Computed values

We ran r²SCAN on RbGd2CuS4 (space group Cmcm) and found that its elastic constant C11 is 115 GPa, its elastic constant C12 is 35.5 GPa, its elastic constant C13 is 25.4 GPa, its elastic constant C22 is 85.0 GPa, its elastic constant C23 is 39.6 GPa and its elastic constant C33 is 104 GPa.